Simulation summary

PBEsol (partly with r2SCAN force constants) + T-matrix and Boltzmann transport predicts that substitutional Hf on the Ga site (HfGa) in ZnInGaO4 (#160) (ordered cell, defect charge +1, defect density 1e20 cm⁻³, scattering by free carriers not included) (remark: the same calculation in r2SCAN missed its lab check on dopants that give free carriers; the defect's scattering is probably a little low; the real, disordered material conducts heat much less well) has an average inverse relaxation time for phonon-defect scattering at 0.5 THz (force-constant change ΔK only) of 0.0046 ns⁻¹, an average inverse relaxation time for phonon-defect scattering at 1 THz (force-constant change ΔK only) of 0.070 ns⁻¹, an average inverse relaxation time for phonon-defect scattering at 1.5 THz (force-constant change ΔK only) of 0.35 ns⁻¹, an average inverse relaxation time for phonon-defect scattering at 2 THz (force-constant change ΔK only) of 1.3 ns⁻¹, an average inverse relaxation time for phonon-defect scattering at 3 THz (force-constant change ΔK only) of 25 ns⁻¹ and an average inverse relaxation time for phonon-defect scattering at 4 THz (force-constant change ΔK only) of 33 ns⁻¹.